LaHf2Ni9 (R-3m) by r2SCAN meta-GGA => volume scaling exponent of the magnetic moment 4.20, B 171 GPa
Ti4NbPt5 (P4/mmm) by r2SCAN meta-GGA => volume scaling exponent of the magnetic moment 0.85, B 217 GPa
HfCoBN (P4/nmm) by r2SCAN meta-GGA => volume scaling exponent of the magnetic moment 9.47, B 275 GPa
HoMn2Si2 (I4/mmm) by r2SCAN meta-GGA (remark: 4f moments left out) => volume scaling exponent of the magnetic moment 1.01, B 131 GPa
Ba2InIrO6 (Fm-3m) by r2SCAN meta-GGA => volume scaling exponent of the magnetic moment 0.06, B 159 GPa
HfMn2Ga4 (I4/mmm) by r2SCAN meta-GGA => volume scaling exponent of the magnetic moment 1.09, B 98.6 GPa
AgGeIrO6 (C2/c) by r2SCAN meta-GGA => volume scaling exponent of the magnetic moment 1.08, B 94.6 GPa
Ba2Mg4Zn3Ga (P-4m2) by r2SCAN meta-GGA => volume scaling exponent of the magnetic moment -0.85, B 33.7 GPa